Compound	Space group	Case	Method	Remark	Result	experiment
Ta4Ir4Sr7KO24	P1	-	r2SCAN	-	crystallographic density D_x 8.34 g/cm^3; signed distance to the hull of all other phases (positive above) 10 meV per atom; cohesive energy 6.16 eV/atom; DOS at E_F 0.28 per eV per atom	-
UTl2O4	I4/mmm	-	r2SCAN	-	mean specific surface energy of the Wulff polyhedron 0.25 J m-2; percentage of total facet area from the dominant form in the equilibrium morphology 65 %; Wulff shape flatness 4.1; elongation ratio of the Wulff shape 1; Wadell sphericity of the Wulff polyhedron 0.67; E_form (5 nm NP) -2.207 eV/atom	-
Cs8Mo3O16As	P1	-	r2SCAN+U	the magnetic order is undecided	net magnetic moment μ 0.0 μB per atom	-
K2C3O3N3H	Cmcm	-	r2SCAN	-	net magnetic moment μ 0.0 μB per atom	-
Zn3Ge5Re4O6N10	Cm	(010) surface	r2SCAN	-	ionization potential 5.4 eV	-
Sn4TeSe7	R3m	-	r2SCAN+rVV10	-	formation energy from the elements -0.4 eV/atom	-
Y5Co4Ga3	Pm	(101) surface	r2SCAN	-	E_surf 1.0 J m-2	-
Sc3CuO6	Ia-3	-	r2SCAN	-	largest atomic magnetic moment 1.00 μ_B; μ_0M 0.00 T; E(lowest non-FM order) − E(FM) -9 meV per magnetic atom	-
Nd2CuO4-type PdLa2O4	-	-	HSE06	-	calculated E_g 0.6 eV	-
Al2Os2Fe2WTi	I-42d	-	r2SCAN	-	formation energy from the elements -0.4 eV/atom	-
W3Al2O12	Pbcn	-	r2SCAN	-	crystallographic density D_x 5.06 g/cm^3; signed distance to the hull of all other phases (positive above) 12 meV per atom; cohesive energy 6.43 eV/atom	density 5080 kg/m³, or 5.08 g/cm³
BeGe20Si10N40	Pm	-	HSE06	-	calculated E_g 4.0 eV	-